## germanium disulfide (GeS2) [I-43m]
r²SCAN+rVV10 results
K_0: 20 GPa
experiment: GeS2 (amorphous): bulk modulus = 13.5 GPa

## Ba2ZrSe2S2 [Pnma]
r2SCAN results
average volume per atom: 33 Å3/atom

## BaAlGeN3 [Pmn21]
HSE06 results
computed band gap: 3.5 eV

## CrTe7O16 [P1]
r2SCAN results
magnetic moment: 0.0 μB per atom